{"formula": "isolated slab with 5 metal-atom layers built from bulk P21/c Hf0.5Zr0.5O2 in the (111) orientation", "case": "alternating Hf and Zr planes, 1 O adsorbed as peroxide on each surface per 49 Å² cell", "xc": "r2SCAN+rVV10", "remark": "not checked against measurements", "surface stress f along the 7.29 Å cell axis (f > 0 for tension) [N/m]": 2.21, "τ⊥ (surface stress normal to the 7.29 Å cell edge, tension positive) [N/m]": 3.77, "magnitude of the surface stress fxy (x along the 7.29 Å cell edge) [N/m]": 0.38}